Computed values

## Sr3PtGa3Ge2 (space group P31m, trigonal), neutral Sr vacancy, 27 atoms per supercell
r²SCAN results
D(E) averaged from about 0.4 eV below to about 0.4 eV above EF: 0.364 states/eV per atom

## Li3Cu2O4 (space group C2/m)
PBEsol results
D(E) averaged from about 0.4 eV below to about 0.4 eV above EF: 0.309 states/eV per atom
largest single-site spin moment (m_max): 0.258 μB

## Ba3Sn2BiO9 (space group P-3m1, trigonal), neutral antisite Bi on the Sn sublattice, 30 atoms per supercell
r²SCAN+SOC results
D(E) averaged from about 0.4 eV below to about 0.4 eV above EF: 0.081 states/eV per atom

## Hf3Ta2NbN6 (space group P3m1, trigonal)
HSE06 results
D(E) averaged from about 0.4 eV below to about 0.4 eV above EF: 0.227 states/eV per atom

## Ca8Bi5S (space group I-4, tetragonal)
optB88-vdW results
D(E) averaged from about 0.4 eV below to about 0.4 eV above EF: 0.430 states/eV per atom

## Ti2TaSiGe5 (space group C2, monoclinic)
HSE03 results
D(E) averaged from about 0.4 eV below to about 0.4 eV above EF: 0.280 states/eV per atom
energy relative to the composition-weighted average of Ti2TaGe6 and Ti2TaSi6 in their C222 forms: 7.675 meV per atom

## ZrIrGa5 (space group P4/mmm), Li substituting for Ga (12-fold site), 1 in 20
r²SCAN+SOC results
D(E) averaged from about 0.4 eV below to about 0.4 eV above EF: 0.329 states/eV per atom

## Zr6NiCl15 (space group Im-3m, cubic), Te substitutional on Cl (site 1 of 2), 1-in-30 replacement
WC results
D(E) averaged from about 0.4 eV below to about 0.4 eV above EF: 0.293 states/eV per atom

## NbW3S3Se5 (space group Pm, monoclinic)
rev-vdW-DF2 results
D(E) averaged from about 0.4 eV below to about 0.4 eV above EF: 0.266 states/eV per atom

## 2H-niobium disulphide, Ru substitutional on Nb, 1-in-8 replacement
HSE06+D3(BJ) results
D(E) averaged from about 0.4 eV below to about 0.4 eV above EF: 0.294 states/eV per atom

## BiSbAs2 (space group R3m), Te substituting for As (next to 3 Sb), 1 in 14
LDA results
D(E) averaged from about 0.4 eV below to about 0.4 eV above EF: 0.281 states/eV per atom

## W2Ir5Pt (space group Amm2, orthorhombic)
HSE06 results
D(E) averaged from about 0.4 eV below to about 0.4 eV above EF: 0.482 states/eV per atom

## Hf3Zr3NiSb2 (space group P31m), neutral Sb vacancy, 27-atom cell
SOGGA results
D(E) averaged from about 0.4 eV below to about 0.4 eV above EF: 0.924 states/eV per atom

## Mg2YPd4Al (space group R-3m, rhombohedral)
BLYP results
D(E) averaged from about 0.4 eV below to about 0.4 eV above EF: 0.391 states/eV per atom

## Ti3Ir2Ge3 (space group P-62m, hexagonal), neutral Ge vacancy, 24 atoms per supercell
PBEsol results
remark: doubtful: the average over energy may be far from the value at the Fermi level itself, and can even change the other way
D(E) averaged from about 0.4 eV below to about 0.4 eV above EF: 0.676 states/eV per atom

## Zr5Si2As (space group Fmmm, orthorhombic), neutral interstitial Si, 32 atoms per supercell
PBEsol results
D(E) averaged from about 0.4 eV below to about 0.4 eV above EF: 0.685 states/eV per atom